compound	system	functional	remark	result
the reaction Ru(acac)3(g) + 9 H2O(g) → Ru(s) + 15 CO(g) + 39/2 H2(g)	acac: acetylacetonate	ωB97M-V with measured sublimation enthalpies	this method missed its lab check	ΔrH(298 K) 16.96 eV
TiO2:Sc,Cl (rutile, 1 Sc_Ti + 1 Cl_O in 8 f.u.)	lowest-energy arrangement identified, zero stress, space group Cm (No. 8), axes of the ideal rutile cell with a ≤ b	PBEsol	the same calculation in PBEsol on the r2SCAN+rVV10 structure missed its lab check	optical relative permittivity parallel to a 6.34; optical dielectric constant along the b axis 6.24; optical permittivity ε∞ along c 7.23